DFT-r2SCAN predicts that RuPt2NiAl4 (space group Cmmm) (-1% biaxial strain in the (010) plane) has a first-shell Ru bond distance (max.) of 3.044 Å and a strain component in the direction normal to (010) of 1.340 %.
DFT-r2SCAN predicts that Ru3Ga2B2 (space group Cmmm) has a first-shell Ru bond distance (max.) of 2.546 Å.